First-principles data

## protonolysis reaction AlH(CH₃)₂(g) + HCl(g) → AlH(CH₃)Cl(g) + CH₄(g)
transition-state theory with Eckart tunneling on CCSD(T)//ωB97X-D3(BJ) results
remark: the same calculation in ωB97M-V missed its lab check on rates
log₁₀ of the rate coefficient in cm³ molecule⁻¹ s⁻¹ at 100 °C in the high-pressure limit: -14.1
log₁₀ of the rate coefficient in cm³ molecule⁻¹ s⁻¹ at 200 °C in the high-pressure limit: -13.9
log₁₀ of the rate coefficient in cm³ molecule⁻¹ s⁻¹ at 300 °C in the high-pressure limit: -13.6
log₁₀ of the rate coefficient in cm³ molecule⁻¹ s⁻¹ at 400 °C in the high-pressure limit: -13.5